Computed values

At the GGA-PBEsol level, ordered Ta₀.₂₅Nb₀.₇₅NO (C2) shows a K0 of 199 GPa.

At the r²SCAN+D3(BJ) level, ordered In₀.₈₇₅Ga₀.₁₂₅Se (Cm) shows a heat of formation of -0.66 eV per atom.

According to HSE, the (11-20) surface of CsTlTe (P3m1) (9.9 Å film) has an EA of 1.75 eV.

According to HSE, a neutral vacant Al site (Va_{Al}) (next to 2 Al) in Ca₅Al₄ (C2/m) (36-site supercell, μ_Al at the Al-rich limit) (remark: doubtful: it includes the strain energy of another functional's geometry) has an E_form of 0.85 eV.

According to LDA, VWRh₄ (P2/m) has a near-Fermi-level density of states (DOS, window half-width ≈ 0.4 eV) of 0.965 states/eV per atom.

According to r²SCAN, the (100) surface of Mg2Cd3Se2Te3 (Imm2) (8.9 Å film) (remark: doubtful: the cells may differ in a second way, such as a distortion that only some of them made, so their differences needn't come from the stated change) has a surface energy γ of 0.33 J/m².

At the BEEF-vdW level, Y₆CoNiTe₂ (Pm) (remark: doubtful: it includes the strain energy of another functional's geometry) shows an alloy formation enthalpy from the P21/m parent compounds Y₃CoTe and Y₃NiTe of 0.084 meV per atom.

According to N12, the (100) facet of HfZrSn (P4/nmm) (8.2-Å-thick slab) has a work function of 3.63 eV.

According to HISS, a neutral S-on-Nb antisite (site 1 of 2) in Nb6InS8 (P3) (30-atom cell) has a near-Fermi-level density of states (DOS, window half-width ≈ 0.4 eV) of 0.190 states/eV per atom.

At the HSE level, Ge on the In site (Ge_{In}) (10-fold site) in Sr₃In₁₁ (C2/m) (1 in every 22 substituted) shows a ΔE_sub of 0.45 eV.

According to MACE-MPA-0 (machine-learned potential), Ta₂WMn (P4/mmm) has a volume of 15.9 Å3/atom.

According to r²SCAN, Nb₄SiBi₂ (I4/mcm) has a heat of formation of -0.32 eV per atom.

At the r²SCAN+SOC level, a neutral vacant Si site (Va_{Si}) (next to 2 Si and 2 Te) in a sheet of Si₂Te (24-site supercell, μ_Si at the Si-rich limit) (remark: doubtful: it includes the strain energy of another functional's geometry) shows an E_form of 1.11 eV.

According to r²SCAN, Au on the Sn site (Au_{Sn}) in alpha-PbO2-type SnO₂ (Pbcn) (1 in every 8 substituted) has a calculated HOMO-LUMO gap of 0.495 eV.

At the GGA-PBEsol level, HfTiCu (P4/mmm) shows a K0 of 132 GPa.

At the HSE level, the (101̄0) facet of HfRhAs (P6̄2m) (11.4-Å-thick slab) shows a calculated E_gap of 0.00 eV.